GGA-PBE run on titanium niobium aluminum carbide Ti3Nb3Al2C4 [P-3m1, trigonal] finished: formation energy = -0.72 eV per atom
r²SCAN run on hafnium vanadium oxide HfVO4 [P21, monoclinic] (remark: doubtful: it includes the strain energy of another functional's geometry) finished: formation energy = -3.10 eV per atom
GGA-PBE run on HfZrSiGeO8 [I-4m2] finished: formation energy = -2.87 eV per atom
MACE-MPA-0+D3(BJ) (machine-learned potential) run on zinc zirconate [R3c, rhombohedral] finished: formation energy = -2.70 eV per atom
GGA-PBEsol run on ordered CdSnAs1.5P0.5 [C2, monoclinic] finished: formation energy = -0.08 eV per atom
BLYP run on Pb4SeS3 [Pm-3m] finished: formation energy = -0.61 eV per atom
r2SCAN+rVV10 run on NbWS2Se2 [Pm, monoclinic] (remark: doubtful: it includes the strain energy of another functional's geometry) finished: formation energy = -0.95 eV per atom
GGA-PBE run on ThCr2Si2-type BaRh2As2 (remark: doubtful: it includes the strain energy of another functional's geometry) finished: formation energy = -0.77 eV per atom
PET-OMat-S (machine-learned potential) run on Bi3SbTe6 [Cm, monoclinic], two-dimensional structure, 1 monolayer (remark: doubtful: it includes the strain energy of another functional's geometry) finished: formation energy = -0.20 eV per atom
LDA run on ordered MoS1.5Te0.5 [Cm, monoclinic], two-dimensional structure, 1 monolayer (remark: doubtful: it includes the strain energy of another functional's geometry) finished: formation energy = -0.83 eV per atom
MACE-MPA-0 (machine-learned potential) run on ordered As2Se1.5S1.5, two-dimensional structure finished: formation energy = -0.12 eV per atom
r²SCAN run on Nb2W3S5Se5 [Cm, monoclinic], two-dimensional structure, 1 monolayer (remark: doubtful: it includes the strain energy of another functional's geometry) finished: formation energy = -0.88 eV per atom
GGA-PBE run on Re3Te2Se2Br [P-1], sheet, 1 layer (remark: doubtful: it includes the strain energy of another functional's geometry) finished: formation energy = -0.30 eV per atom
LDA run on Rb2ScTlCl6 [Fm-3m] finished: formation energy = -2.05 eV per atom
MACE-MPA-0 (machine-learned potential) run on scandium ruthenium carbide Sc3RuC4 [Immm, orthorhombic] finished: formation energy = -0.55 eV per atom
GGA-PBEsol run on SnSi2S3O3 [P1, triclinic] finished: formation energy = -1.39 eV per atom